Sr2IrAuIn4 (Amm2), V_Au (q = 0), supercell of 32 atoms; r²SCAN; average nearest-neighbor outward relaxation at the defect site -0.057 angstrom; maximum host-atom displacement 0.176 angstrom